Simulation summary

When La4Sb2F4BrCl in Pmm2 (1 + 1 superlattice) is calculated with SevenNet-0 (machine-learned potential), the average volume per atom is 23.0 Å³ per atom.

When YTaSiGe in Pc (2 + 2 superlattice) is calculated with r2SCAN meta-GGA, the average volume per atom is 18.4 Å³ per atom.

When Cd3STe2 in Imm2 is calculated with Stillinger-Weber (force field), the average volume per atom is 30.7 Å³ per atom.

We ran DFT (PBE) on Sc2AlN3 in Immm and found that its ΔHf is -1.58 eV atom⁻¹.

When SnTaBa2O6 in P4/mmm (2/2 SL) is calculated with r2SCAN meta-GGA (remark: doubtful: it includes the strain energy of another functional's geometry), the ΔHf is -2.81 eV atom⁻¹.

When a freestanding sheet of ZrAsBr (180°-twisted bilayer, As-on-Br stacking) is calculated with DFT-LDA (remark: doubtful), the VBM depth below vacuum is 5.05 eV.

We ran r2SCAN meta-GGA on NbZrN2 in P-6m2 and found that its near-Fermi-level density of states (DOS, window half-width ≈ 0.4 eV) is 0.381 states/eV per atom.

When a sheet of WSe2 (two layers, parallel, Se over W) is calculated with rev-vdW-DF2 (remark: doubtful), the interlayer binding energy Eb of the two sheets is 0.353 J/m².

When Pt2Ti2SiGe in P-4m2 (2/2 SL) is calculated with DFT-LDA, the density is 9.746 g/cm3, the mean nearest-neighbor separation is 2.523 Å, the a is 4.133 Å, the c-axis lattice parameter is 11.70 Å, the average distance from Ge to its 4 nearest neighbors is 2.550 Å and the average distance from Si to its 4 nearest neighbors is 2.514 Å.

We ran DFT (PBEsol) on AgNaCl2 in P4/nmm (4/4 SL) and found that its average volume per atom is 20.9 Å³ per atom.

We ran DFT (PBE) on ZnCdTi2C2Se2 in Pmm2 (1 + 1 superlattice) and found that its average distance from Zn to its 2 nearest neighbors is 2.032 Å.

We ran DFT (PBE) on AlCuNi in I4mm and found that its ΔHf is -0.35 eV atom⁻¹.